Computed values

crystal	symmetry	functional	remark	result
Er2CF2	P-3m1	HSE06	4f levels left out	theoretical least direct gap 2.20 eV
La5AuIn4	P4/mmm	r2SCAN	-	magnetic moment 0.04 μB/atom
Pd5AuGa6	Cmmm	r2SCAN	-	unscreened plasma energy of free electrons 6.94 eV; least unscreened plasma energy over polarisations 6.68 eV; lowest plasmon 13.09 eV; plasmonic quality −ε1/ε2 at 633 nm 0.61; sunlight absorbed by an opaque piece 30 %; daylight through a 10 nm film 32 %
CrRuIr2	Pmm2	r2SCAN	-	field gradient Vzz (Cr) -0.63 ×10²¹ V/m²; field gradient's asymmetry (Cr) 0.72; quadrupole coupling size (Cr) 2.27 MHz; highest NQR line (Cr) 1.23 MHz; field gradient Vzz (Ru) 2.24 ×10²¹ V/m²; field gradient's asymmetry (Ru) 0.56